| crystal | space group | system | lab value | method | calculated energy band gap [eV] |
|---|---|---|---|---|---|
| LaBN2 | R-3m | -1.5% biaxial strain in the (10-10) plane | - | r²SCAN | 3.07 |
| La2CoRh2Ni | C2/m | +1.6% uniaxial strain along [010], other dimensions held | - | r²SCAN+SOC | 0.00 |
| V2Ta | P-3m1 | - | V2Ta (C-15, Fd-3m): band gap = 0 eV (a metal, no gap) | HISS+SOC | 0.00 |
| Rb2PbCd2Se4 | C2/m | +3% uniaxial strain along [010], other dimensions held | - | DD-RSH-CAM | 2.42 |
| La3SeS2 | P-3m1 | - | - | optB88-vdW | 0.00 |
| In5AlN6 | P31m | - | - | GW (G0W0 from HSE06) | 1.28 |
| HfSe | F-43m | - | - | HSE | 0.00 |
| Ti3WZn2 | P4/mmm | - | - | GGA-PBEsol | 0.00 |